{"compound": "SiO₂ on (11-20) 4H-SiC", "system": "C atom (bonded to 4 Si at 1.83 to 1.91 Å; 1.9 Å from the defect's centre; 2.3 Å into the 4H-SiC from the interface) at a Si dangling bond (backed by three C) (charge -1; 0.6 Å into the 4H-SiC from the interface) in a stack", "method": "HSE06", "remark": "one small model of the interface", "ground-state C partial charge from intrinsic atomic orbitals [e]": -1.09}